First-principles data

According to rev-vdW-DF2, a free-standing 2D crystal of ordered W0.5Mo0.5Te2 (space group Pmma) (1 layer) has a mean nearest-neighbour distance of 2.730 angstrom, a vertical distance between the top and bottom atoms of 3.635 angstrom, a unit-cell parameter a of 3.532 angstrom and a b lattice parameter of 6.118 angstrom. According to DFT-PBE, the (001) surface of nickel tin antimonide Ni3Sn2Sb2 (space group C2/m) (10.4 Å film) has a mean nearest-neighbour distance of 2.579 angstrom, a film thickness t from the outermost nuclear positions of 8.469 angstrom and a shortest interatomic contact of 2.484 angstrom. According to DFT-PBEsol, the (110) ordered Nb0.5Ta0.5C surface (space group P4/mmm) (8.9 Å film) has a mean nearest-neighbour distance of 2.127 angstrom, a film thickness t from the outermost nuclear positions of 6.756 angstrom and a shortest interatomic contact of 2.039 angstrom. At the DFT-PBEsol level, a (001) film of WGeSi (about 12 Å thick ({101} on the underlying tetragonal axes), with Ta for the outermost Ge) shows a mean nearest-neighbour distance of 2.622 angstrom, a vertical distance between the top and bottom atoms of 11.30 angstrom and a dNN between a substituted site and the rest of the film of 2.655 angstrom. At the DFT-PBEsol level, the (10-10) surface of palladium chromium antimonide PdCrSb2 (space group P-3m1) (3.5 Å film) shows a mean nearest-neighbour distance of 2.646 angstrom, a film thickness t from the outermost nuclear positions of 2.023 angstrom and a shortest interatomic contact of 2.626 angstrom. According to rev-vdW-DF2, a sheet of SnBiSbTe4 (space group R3m) (2 layers) has a mean nearest-neighbour distance of 3.098 angstrom, a vertical distance between the top and bottom atoms of 25.15 angstrom and a mean spacing of neighbouring layers of 13.95 angstrom. At the DFT (LDA) level, the (010) surface of InGa2Al2As5 (space group Imm2) (6.1 Å film) shows a mean nearest-neighbour distance of 2.456 angstrom, a film thickness t from the outermost nuclear positions of 4.684 angstrom and a shortest interatomic contact of 2.424 angstrom. At the DFT-PBE level, the (110) surface of Ti-Ru-Ag-Al compound TiRuAgAl (space group F-43m) (6.6 Å film) shows a mean nearest-neighbour distance of 2.630 angstrom, a film thickness t from the outermost nuclear positions of 4.561 angstrom and a shortest interatomic contact of 2.519 angstrom. At the DFT-PBE level, the (11-20) surface of LiGaAsI (space group R3m) (6.2 Å film) shows a mean nearest-neighbour distance of 2.565 angstrom, a film thickness t from the outermost nuclear positions of 4.717 angstrom and a shortest interatomic contact of 2.384 angstrom. According to DFT-PBEsol, the (100) surface of titanium chromium nitride Ti3Cr2N5 (space group C2/m) (17.0 Å film) has a mean nearest-neighbour distance of 1.973 angstrom, a film thickness t from the outermost nuclear positions of 15.93 angstrom and a shortest interatomic contact of 1.768 angstrom. According to DFT-PBEsol, the (111) β-MgPd3 surface (6.8 Å film) has a mean nearest-neighbour distance of 2.742 angstrom, a film thickness t from the outermost nuclear positions of 4.565 angstrom and a shortest interatomic contact of 2.736 angstrom. At the DFT (r2SCAN) level, the (11-20) surface of GaAl3As3Bi (space group R3m) (4.1 Å film) shows a mean nearest-neighbour distance of 2.433 angstrom, a film thickness t from the outermost nuclear positions of 3.241 angstrom and a shortest interatomic contact of 2.386 angstrom.